DFT results

An O atom (bonded to 1 In and 2 Ga; 3.05 Å from the defect) at interstitial H (charge -1; as H on metal; nearest metals Zn at 1.7 Å, Zn at 1.8 Å, In at 3.1 Å, In at 3.4 Å and Zn at 3.7 Å) in amorphous InGaZnO4 of low density (5.24 g/cm³) was studied in HSE06 on r2SCAN geometries (remark: such values missed their lab check; a learned potential made the glass; the structure isn't a minimum in HSE06; usually not the lowest form at this charge; includes a lasting rearrangement of the glass), where its C_Q(¹⁷O) equals 5.33 MHz.